DFT results

According to r²SCAN+rVV10, Ag3SbTe4 (Pmn21) has a mean on site force constant (Ag) of 52 N/m, a mean on site force constant (Sb) of 148 N/m and a mean on site force constant (Te) of 96 N/m.